Task: estimate the AM05 result for shandite-type Pd3Tl2S2.
Answer: electronic density of states near the Fermi level (within about 0.4 eV) 0.540 states/eV per atom

Q: What does DFT-PBEsol give for monoclinic Mg2Cd2ZnS3Se2 (Cm, monoclinic)?
A: The V/N is 23.9 A^3/atom.

Q: What does PBEsol+DMFT give for trigonal VHf2Se6 (P-31m, trigonal)?
A: The largest paramagnetic-state d-shell local moment at long times is 1.366 μ_B, the largest equal-time local magnetic moment of any d shell is 2.104 μ_B and the quasiparticle mass enhancement is 2.192.

Q: What does optB88-vdW give for tetragonal LaRu2Ga2B (P4/mmm, tetragonal)?
A: The electronic density of states near the Fermi level (within about 0.4 eV) is 0.361 states/eV per atom.

Task: estimate the DFT-PBEsol result for the tetragonal Nb3MoRu2 (110) surface (P4/mmm, tetragonal) (6.7 Å thick layer).
Answer: E_surf 2.63 J m⁻²

Q: What does WC give for tetragonal Ca3PClI2 (P4/mmm, tetragonal)?
A: The elastic stiffness constant C44 is 14.63 GPa, the Hill-averaged Poisson ratio is 0.242, the longitudinal wave speed c_L in a polycrystal is 4.417 km/s, the transverse acoustic velocity v_T in polycrystalline form is 2.577 km/s and the Debye temperature derived from elastic moduli is 272.8 K.

Task: estimate the r2SCAN+D3(BJ) result for an atomically thin sheet of monoclinic Zr2TaSnSe8 (Pm, monoclinic) (number of layers: 1).
Answer: work function 5.45 eV

Task: estimate the DFT-r2SCAN result for a neutral Ca interstitial in Ca2CoPt3Si4 (P-4m2) (30-atom cell, from the pure elements).
Answer: formation enthalpy 3.19 eV

Q: What does DFT-PBEsol give for Se-site I in monoclinic Cd3SeTe2 (Cc, monoclinic) (on 1 of 6 sublattice sites) (remark: doubtful)?
A: The substitutional energy is 0.94 eV.

Q: What does PET-OMat-S (machine-learned potential) give for the monoclinic Li2CaI4 (110) surface (C2/m, monoclinic) (13.0 Å thick layer)?
A: The E_surf is 0.14 J m⁻².

Task: estimate the DFT-r2SCAN result for a neutral Te-on-Se antisite (site 4 of 9) in HfPt4Se9Te (P3m1) (45-atom cell, from the pure elements) (remark: doubtful: it includes the strain energy of another functional's geometry).
Answer: formation enthalpy 0.22 eV

Task: estimate the HSE06+D3(BJ) result for Cl-site Br in tetragonal BaBi4O6Cl2 (I4/mmm, tetragonal) (on 1 of 4 sublattice sites).
Answer: electronic density of states near the Fermi level (within about 0.4 eV) 0.058 states/eV per atom

Task: estimate the DFT-r2SCAN result for the rhombohedral CoNi2Zn (11-20) surface (R-3m, rhombohedral) (5.0 Å thick layer).
Answer: E_surf 2.04 J m⁻²

Task: estimate the DFT-r2SCAN result for a neutral Cr vacancy in V6CrGe (Pm-3) (32-atom cell).
Answer: electronic density of states near the Fermi level (within about 0.4 eV) 0.942 states/eV per atom

Task: estimate the WC result for tetragonal MnFe8 (I4/mmm, tetragonal).
Answer: electronic density of states near the Fermi level (within about 0.2 eV) 1.020 states/eV per atom, spin polarization near the Fermi level 43.10 % and largest local magnetic moment (spin contribution) 2.075 μ_B

Q: What does vdW-DF-cx give for neutral I on the Ge site in tetragonal Cs2GeI4 (I4/mmm, tetragonal) (35-site supercell) (remark: doubtful: the moment doesn't fit the electron count, so bands are partly filled on this k-mesh)?
A: The net magnetic moment of the simulation cell (spin only) is 1.368 μ_B and the largest local magnetic moment (spin contribution) is 0.450 μ_B.